Simulation summary

ZnMe2 adsorbed on hydroxylated anatase TiO2(001), with 4.7 terminal OH per nm², adsorbed as the whole molecule, 0.78 per square nanometre | r2SCAN+rVV10 (remark: the real surface's reconstruction is left out) | shortest bond from adsorbate Zn to surface O 2.55 Å | largest change in Zn-C bond length on adsorption 0.030 Å